We ran DFT (r2SCAN) on Fe6Mn6Zr (Cm, #8) and found that its site moments (Zr) is -0.63 μB.
When FeY6As2 (Pmc21, #26) is calculated with DFT (r2SCAN), the site moments (Fe) is -2.62 μB.
We ran r2SCAN+rVV10 on GdTl9Te6 (I4/m, #87) and found that its site moments (Gd) is 7.03 μB.
When InBa4Ge3 (Pmm2, #25) is calculated with DFT (r2SCAN), the site moments (In) is 0.06 μB.
When C14H14B2CuN2O8S4 (P-1, #2) is calculated with r2SCAN+rVV10, the site moments (Cu) is 0.42 μB.
We ran DFT (r2SCAN) on UIr2Zn20 (Fd-3m) and found that its site moments (U) is 2.34 μB and its site moments (Ir) is -0.04 μB.
When Mn3Mo3N (Fd-3m, #227) is calculated with DFT (r2SCAN), the site moments (Mo) is -0.20 μB.
When PaCdBr6 (C2/m, #12) is calculated with r2SCAN+rVV10, the site moments (Pa) is 0.97 μB.
We ran r2SCAN+U on Cu3FeCmTi3O12 (R-3, #148) and found that its site moments (Cu) is -0.68 μB, its site moments (Fe) is 4.00 μB and its site moments (Cm) is 6.61 μB.
We ran DFT (r2SCAN) on HfCo2Ge (Fm-3m, #225) and found that its site moments (Co) is 1.19 μB, its site moments (Hf) is -0.13 μB and its site moments (Ge) is 0.04 μB.
We ran r2SCAN+rVV10 on In4SbS8 (Cm, #8) and found that its site moments (Sb) is 0.11 μB.
When Hf3Al2N (P4132) is calculated with DFT (r2SCAN), the site moments (Hf) is 0.05 μB.
We ran DFT (r2SCAN) on Fe14WSi (Cmmm, #65) and found that its site moments (W) is -0.53 μB and its site moments (Si) is -0.10 μB.
When ZrNi4Cu3O12 (Im-3, #204) is calculated with r2SCAN+U, the site moments (Cu) is 0.11 μB, the site moments (Ni) is 1.22 μB and the site moments (O) is -0.03 μB.
We ran DFT (r2SCAN) on Zn4VZr (F-43m, #216) and found that its site moments (V) is 2.53 μB.
We ran r2SCAN+U on CuNi2Mn3P6O24 (P1, #1) and found that its site moments (Cu) is -1.08 μB.
When Cs3PuO4(OH)2·3H2O (C2/c, #15) is calculated with DFT (r2SCAN), the site moments (Pu) is 0.94 μB.
We ran DFT (r2SCAN) on Al2MnSc6 (P-62m, #189) and found that its site moments (Mn) is 3.68 μB and its site moments (Al) is 0.05 μB.
When MnBi2NaO6 (R3, #146) is calculated with r2SCAN+U, the site moments (Mn) is 2.58 μB.
When ZnAu2Ti (P4/mmm, #123) is calculated with DFT (r2SCAN), the site moments (Ti) is 0.83 μB.
When Tc2NiNaO8 (C2/m, #12) is calculated with r2SCAN+U, the site moments (Ni) is 1.61 μB and the site moments (Tc) is -0.18 μB.
When MnHg2RbBr8 (P-1, #2) is calculated with r2SCAN+U+rVV10, the site moments (Mn) is 3.96 μB.
When Co3GdBa4O12 (Cm, #8) is calculated with r2SCAN+U, the site moments (Gd) is 6.76 μB.
When KCaPuBr6 (P-31c) is calculated with r2SCAN+U, the site moments (Pu) is 4.81 μB.
When ScMn10Si2 (Cmcm) is calculated with DFT (r2SCAN), the site moments (Sc) is 0.14 μB.
We ran DFT (r2SCAN) on Pt3FeNb (C2/c, #15) and found that its site moments (Nb) is -0.21 μB and its site moments (Fe) is 3.18 μB.
When MoCu2Br6 (C2/m, #12) is calculated with r2SCAN+U+rVV10, the site moments (Cu) is 0.30 μB.
When MnTaHf (Imma, #74) is calculated with DFT (r2SCAN), the site moments (Hf) is -0.39 μB, the site moments (Ta) is -0.42 μB and the site moments (Mn) is 2.09 μB.
When EuGa3(BO3)4 (C2) is calculated with DFT (r2SCAN), the site moments (Eu) is 5.99 μB.
When IrAg3Br2Cl6 (C2/m, #12) is calculated with r2SCAN+rVV10, the site moments (Ir) is 0.09 μB and the site moments (Br) is 0.05 μB.
When C12H10Eu2O16 (P-1) is calculated with r2SCAN+rVV10, the site moments (Eu) is 5.97 μB.
We ran r2SCAN+rVV10 on PuNp2K2Se6 (C2/m, #12) and found that its site moments (Np) is 3.53 μB and its site moments (Pu) is 4.63 μB.